Simulation summary

DFT-PBE run on Cd2 Cu2 N1 [P4/mmm] finished: lattice parameter along the a axis = 3.893 Å, length of lattice vector c = 5.339 Å, density = 7.508 g/cm^3, average nearest-neighbor distance = 2.253 Å